The reaction Ge-Se + HCl → Ge-Cl + H-Se of one molecule with one Ge-Se bond in GeSe (amorphous) (in the product structure for one 2.55 Å bond of the attacked GeSe2 unit, selected for low transition-state energy, the leaving Se bridging 2 Ge at an angle of 107°) was studied in r²SCAN+rVV10 (remark: a learned potential made the glass; the attacked bond doesn't fully break), where its leaving-group distance d(Ge–Se_lg) at the attacked Ge equals 2.76 Å, its Ge–Cl_mol distance at the attacked Ge equals 2.32 Å, its distance of the transferred hydrogen atom from the molecule's chlorine atom equals 2.87 Å and its d(Se_leaving–H_transferred) equals 1.48 Å. The recoil ejection of SiHCl2 from the surface of Si(111) with an on-top H monolayer (one per top Si) plus an additional 5.2 HCl per nm² (SiHCl2 with 1 Si-Si bond to the surface given 4.954 eV of translational energy straight out along the normal, its Si starting 2.82 Å under the highest atom, single run in a 1.15 nm² cell at 0 K) was studied in r²SCAN molecular dynamics, where its maximum restoring force on SiHCl2 equals 2.12 eV/Å, its Δz of SiHCl2 at F_max equals 0.910 Å, its θ of ejected SiHCl2 (from the normal, on clearing the surface) equals 44 °, its lateral KE of the ejected SiHCl2 as it comes clear equals 0.06 eV, its kinetic energy of SiHCl2 in its center-of-mass frame as it clears the surface equals 0.06 eV and its lattice kinetic energy as the departing SiHCl2 clears the slab equals 0.95 eV. Within harmonic transition-state theory on r²SCAN+rVV10//rev-vdW-DF2, RuH2(PF3)2* dissociation into RuH2(PF3)* and PF3* on the Al/Ru-terminated RuAl(110) surface (remark: the same calculation in rev-vdW-DF2 missed its lab check on barriers; a ligand is bound by another atom than usual; the slab's lower magnetic state isn't used) is found to have a base-10 logarithm of the per-site reverse rate constant in s⁻¹ at 300 °C and unit coverages of 7.4. Within r2SCAN meta-GGA, osmium hopping between interstitial positions in hexagonal hafnium diboride (HfB2) (P6/mmm) is found to have a net Bader charge of the Os atom in the transition state of -0.88 e, a transition-state osmium magnetic moment of 0 μ_B, a relaxation volume at the saddle point of 28.5 Å³, a closest Os-B contact in the saddle-point configuration of 2.00 Å and a closest Os-Hf contact in the saddle-point configuration of 2.14 Å.